Calculations on Ga5Al3TeSe7 (P3m1) with HSE12s yield a calculated width of the largest electronic gap close to EF of 1.113 eV and a calculated electronic gap between occupied and empty levels of 1.113 eV. Calculations on chalcopyrite LiGaTe2 (I-42d) with PBEsol yield an average ε∞ of 7.578 and a n_avg (long-wavelength limit, mean over directions) of 2.753. With HSE06, we obtain for a neutral Cu interstitial in Ba3NiSb2O9 (P-3m1) (30-atom cell) a calculated width of the largest electronic gap close to EF of 0.450 eV, a calculated electronic gap between occupied and empty levels of 0.149 eV, a total spin moment ms of the cell of 3 μB and a maximum local spin moment of 1.744 μB. Calculations on the neutral point defect Sb_i in orthorhombic Ta2Ir2AlSb (Fdd2, no. 43) (24-atom host supercell) with TPSS yield a calculated electronic gap between occupied and empty levels of 0.000 eV. Calculations on the point defect Lu_Sr in hexagonal LiSrP (P-6m2, no. 187) (sublattice concentration 1/8) with r²SCAN yield a substitution energy E_sub of 0.74 eV. With HSE06, we obtain for tetragonal Cs2CuAuCl2Br4 (I4/mmm, no. 139) a calculated band gap of 1.43 eV. With PBEsol, we obtain for the (001) surface of tetragonal Mg2PdSn2 (I41/amd, no. 141) (film thickness 4.9 Å) (remark: doubtful) a density of states within about 0.2 eV of the Fermi energy of 0.585 states/eV per atom. Calculations on Ca substituting for Ti in Ti2Ag (I4/mmm) (1 in 18) with r²SCAN yield a unit-cell edge length a of 2.964 Å, a lattice constant c of 11.98 Å, a ⟨dNN⟩ (dopant site, 12-fold coordination) of 2.984 Å and a relative variation of the volume per atom of 2.710 %.